Calculated properties

amorphous multicomponent oxide with In, Ga and Zn cations in a mole ratio of 3:2:1, In atom (bonded to 5 O; to 6 O without the defect; 3.05 Å from the defect) at an O vacancy holding two H (charge 0; as two H on metals; the missing O was bonded to 2 In, 1 Ga and 1 Zn; nearest metals Zn at 1.7 Å, Ga at 2.0 Å, In at 2.8 Å, In at 2.8 Å and In at 3.2 Å)
functional: r²SCAN
remark: such values missed their lab check, which had only other elements; a learned potential made the glass; includes a lasting rearrangement of the glass
nuclear quadrupole interaction constant C_Q(¹¹⁵In): 314 MHz
quadrupolar asymmetry parameter ηQ: 0.62

amorphous In-Zn-O with In:Zn = 2:1, In atom (bonded to 6 O; 3.86 Å from the defect) at interstitial H (charge -1; as a hydroxyl; nearest metals Zn at 2.5 Å, Zn at 2.6 Å, In at 2.7 Å, In at 2.8 Å and In at 2.9 Å)
functional: r²SCAN
remark: such values missed their lab check, which had only other elements; a learned potential made the glass; metals trap two of the electrons, and in HSE06 such forms are almost never as stable as charge +1; includes a lasting rearrangement of the glass
nuclear quadrupole interaction constant C_Q(¹¹⁵In): -196 MHz
quadrupolar asymmetry parameter ηQ: 0.80

amorphous In-Zn oxide (In:Zn = 5:1), In atom (bonded to 6 O; 3.06 Å from the defect) at interstitial H (charge -1; as H on metal; nearest metals In at 1.8 Å, In at 2.1 Å, In at 2.8 Å, In at 3.1 Å and In at 3.2 Å)
functional: LAK on r²SCAN geometries
remark: such values missed their lab check, which had only other elements; a learned potential made the glass; usually not the lowest form at this charge
nuclear quadrupole interaction constant C_Q(¹¹⁵In): 181 MHz

amorphous In-Ga-O with In:Ga = 1:2, In atom (bonded to 5 O and 1 H; to 6 O without the defect; 1.99 Å from the defect) at an O vacancy holding one H (charge -1; as H on metal; the missing O was bonded to 3 In and 1 Ga; nearest metals Ga at 1.8 Å, In at 2.2 Å, In at 2.4 Å, In at 2.7 Å and Ga at 2.8 Å)
functional: LAK on r²SCAN geometries
remark: such values missed their lab check, which had only other elements; a learned potential made the glass; metals trap two of the electrons, and in HSE06 such forms are almost never as stable as charge +1; includes a lasting rearrangement of the glass
nuclear quadrupole interaction constant C_Q(¹¹⁵In): 187 MHz